DFT results

formula, space group, system, functional, result
triclinic PtTa4, "P-1, No. 2", -, EAM (force field), C44 80.95 GPa; ν_VRH 0.356; longitudinal sound speed in the polycrystalline material 3.961 km/s; transverse acoustic velocity vT in polycrystalline form 1.871 km/s; θD from elastic constants 240.1 K
hexagonal AuC2SbTi4, "P-6m2, No. 187", "(11-20) surface plane, slab thickness = 6.2 Å", HSE06 hybrid DFT, work function 3.69 eV
RuCuAl2, Fm-3m, "(110) surface, 8.4 Å film", HSE06 hybrid DFT, work function 4.79 eV
Y4SbAsSe2, P2/m, "Ge substituting for As, 1 in 4", PET-MAD-S 1.6 (machine-learned potential), substitution energy 1.14 eV